DFT results

Crystal	Space group	Theory	Result
RhZnGa	No. 47	DFT (r2SCAN)	imaginary dielectric function ε2 (interband only) at 0.5 eV 26; imaginary dielectric function ε2 (interband only) at 0.75 eV 6.1; imaginary dielectric function ε2 (interband only) at 1 eV 4.2; imaginary dielectric function ε2 (interband only) at 1.25 eV 4.4; imaginary dielectric function ε2 (interband only) at 1.5 eV 5.2; imaginary dielectric function ε2 (interband only) at 2 eV 5.5
YNiZnGe2	No. 119	DFT (r2SCAN)	optical absorption per unit volume of a small spherical particle in water between 400 and 700 nm 15 μm²/μm³; optical absorption per unit volume of a small spherical particle in water between 700 and 1350 nm 5.0 μm²/μm³
KLiRhF6	P312	DFT (r2SCAN)	effective valence band density of states (300 K) 1.2e+21 per cm³; separation of the two highest valence bands in the VBM spin channel 0.01 eV; energy separation between the spin-up and spin-down valence-band maxima 0.35 eV
NiRu4Ga5	P4/mmm	DFT (r2SCAN)	optical absorption per unit volume of a small spherical particle in water between 400 and 700 nm 19 μm²/μm³; optical absorption per unit volume of a small spherical particle in water between 700 and 1350 nm 8.8 μm²/μm³
Ca5Pb3	P63/mcm	DFT (r2SCAN)	electronic DOS at the Fermi energy 0.73 per eV per atom
ZrRhCu2	No. 139	DFT (r2SCAN)	average interband contribution to Im(ε) in the 800–2500 nm range 11
Cs2TcI2Br4	I4/mmm	r2SCAN+rVV10 shifted to the HSE06 gap	computed energy difference ΔE (absorption onset minus band gap) 0.20 eV; E_onset (direct absorption, α = 10/μm) 2.65 eV; α_dir(589 nm) 0.00 per μm; ideal PCE at 0.5 μm absorber thickness (direct transitions only) 11.6 %
Ac2MgGa7	P-4m2	DFT (r2SCAN)	Re(ε) at 633 nm -2.8; imaginary dielectric function ε2(633 nm) 28
CuC3NH4I	P-1	r2SCAN+rVV10	conduction-band effective mass 4.30 m_0
RbPF6	No. 166	r2SCAN + SOC	VB spin splitting 0.00 meV; valence-band linear Rashba/Dresselhaus spin-splitting coefficient 0.00 eV Å; energy separation of the spin-split conduction bands 0.00 meV; k-linear conduction-band spin-splitting coefficient 0.00 eV Å
HfNI	No. 166	r2SCAN+rVV10	rate of change of the band gap with pressure -12.7 meV/GPa; computed hydrostatic deformation potential of the gap (dE_g/dlnV) 0.54 eV; computed volume deformation potential of the minimum direct band gap -0.57 eV; bulk modulus −V(∂P/∂V) 42.5 GPa
Cs2NaTbF6	Fm-3m	DFT (r2SCAN)	ΔE(VB1–VB2) 0.00 eV
Ag3SbSe3	No. 14	r2SCAN shifted to the HSE06 gap	computed energy difference ΔE (absorption onset minus band gap) 0.27 eV; E_onset (direct absorption, α = 10/μm) 2.25 eV; α_dir(589 nm) 2.5 per μm; ideal PCE at 0.5 μm absorber thickness (direct transitions only) 19.3 %
Y3Ag4Si4	Immm	DFT (r2SCAN)	L* 74; CIELAB a* 1; CIELAB yellow-blue coordinate b* -1; chroma in the CIE L*a*b* colour space 1
RbPdVS4	I4/mcm	hybrid DFT (HSE06)	computed minimum direct band gap 2.31 eV; computed electronic band gap Eg with SOC included 2.19 eV
BaAg4Cu3F12	No. 204	r2SCAN shifted to the HSE06 gap	E_onset (direct absorption, α = 10/μm) 3.21 eV; α_dir(589 nm) 0.00 per μm; ideal PCE at 0.5 μm absorber thickness (direct transitions only) 3.2 %